Crystal & Space group & Case & Functional & Remark & γ_surf [J/m2] & experiment \\
\hline
Nb2Au3(110) slab & I4/mmm & film thickness 6.1 Å & SevenNet-0 (machine-learned potential) & - & 1.25 & - \\
chalcopyrite CuBSe2 & I-42d & (110) surface, 3.7 Å film & PET-MAD-S 1.6 (machine-learned potential) & - & 0.24 & - \\
TiCo2Al2(11-20) slab & R3m & film thickness 5.5 Å & DFT (PBEsol) & doubtful: the cells may differ in a second way, such as a distortion that only some of them made, so their differences needn't come from the stated change & 1.74 & - \\
hcp Sn & P63/mmc & (11-20) surface, 11.8 Å film & PET-MAD-S 1.6 (machine-learned potential) & doubtful & 0.24 & Sn (I41/amd): mean surface energy = 0.69 J/m² \\
MnAsSe(001) slab & P21/c & film thickness 10.7 Å & DFT-LDA & doubtful: it includes the strain energy of another functional's geometry & 1.01 & - \\
CdNiF4 & Cmmm & (010) surface, 10.4 Å film & vdW-DF2 & doubtful: it includes the strain energy of another functional's geometry & 0.58 & - \\
La3Cu2Sn2 & Immm & (100) surface, 10.9 Å film & r2SCAN meta-GGA & - & 1.12 & - \\
Al2AsSb(010) slab & R-3m & film thickness 7.6 Å & optB88-vdW & doubtful: it includes the strain energy of another functional's geometry & 0.59 & - \\
MgCdZnTe3(100) slab & Imm2 & film thickness 8.9 Å & PET-OMat-S (machine-learned potential) & - & 0.23 & - \\
Sc4TiIn5(110) slab & P4/mmm & film thickness 8.8 Å & r2SCAN+rVV10 & doubtful: it includes the strain energy of another functional's geometry & 1.25 & - \\
CoNiSn4 & R-3m & (11-20) surface, 6.5 Å film & r2SCAN meta-GGA & - & 0.90 & - \\
InGaS2Se(010) slab & Cm & film thickness 5.7 Å & HSE06 hybrid DFT & - & 0.37 & - \\
FeCoNi2 & P-3m1 & (10-10) surface, 8.5 Å film & MEAM (force field) & - & 1.84 & - \\
Cd4ZnSe2Te3 & Imm2 & (010) surface, 6.6 Å film & r2SCAN meta-GGA & - & 0.33 & - \\
SrAu2Ga2Sn(11-20) slab & P-3m1 & film thickness 4.5 Å & HSE12s & doubtful: it includes the strain energy of another functional's geometry & 0.59 & - \\
CaY2O2 & I4/mmm & (100) surface, 3.9 Å film & r2SCAN+D3(BJ) & - & 0.87 & - \\
SrNi2Si2(101) slab & I4/mmm & film thickness 11.2 Å & MACE-MPA-0 (machine-learned potential) & - & 1.08 & - \\
Co2ZrGe2 & I4/mmm & (100) surface, 3.8 Å film & MACE-MPA-0 (machine-learned potential) & - & 1.77 & - \\
HfMn6Sn6(10-11) slab & P6/mmm & film thickness 4.1 Å & DFT (PBEsol) & - & 1.43 & - \\
half-Heusler TiNiGe(110) slab & F-43m & film thickness 11.9 Å & DFT (PBEsol) & - & 2.44 & - \\
Ru2Pt3 & R-3m & (10-11) surface, 4.7 Å film & optB88-vdW & doubtful: it includes the strain energy of another functional's geometry & 2.46 & - \\
Zr5TiZn6(010) slab & Cmmm & film thickness 20.7 Å & SevenNet-0 (machine-learned potential) & - & 1.52 & - \\
Ba4SbS2(010) slab & Cmcm & film thickness 14.6 Å & DFT (PBEsol) & - & 0.49 & - \\
Sr2CaBN3(110) slab & P4/mmm & film thickness 10.4 Å & HSE06 hybrid DFT & - & 0.50 & - \\
PtSbSe(11-20) slab & P3m1 & film thickness 3.9 Å & HSE06 hybrid DFT & doubtful: it includes the strain energy of another functional's geometry & 0.51 & - \\
InAl3As4 & P3m1 & (11-20) surface, 8.2 Å film & PET-OMat-S (machine-learned potential) & - & 0.52 & - \\
Au2Bi3 & P63/mmc & (0001) surface, 6.7 Å film & r2SCAN+SOC & - & 0.40 & - \\
Li4IrO5 & I4/m & (110) surface, 9.4 Å film & MACE-MPA-0 (machine-learned potential) & - & 0.60 & - \\
face-centered cubic Zr(110) slab & - & film thickness 14.2 Å & DFT-LDA & doubtful: it includes the strain energy of another functional's geometry & 1.89 & Zr (α (hcp), P63/mmc): mean surface energy = 1.9 J/m² \\
Pd3CuZn & Cmcm & (001) surface, 4.0 Å film & r2SCAN+SOC & doubtful: it includes the strain energy of another functional's geometry & 1.64 & - \\
CsTlF2(001) slab & C2/m & film thickness 10.8 Å & HSE06 hybrid DFT & - & 0.14 & - \\
PtNi2Si4(11-20) slab & R-3m & film thickness 3.7 Å & r2SCAN meta-GGA & - & 1.56 & - \\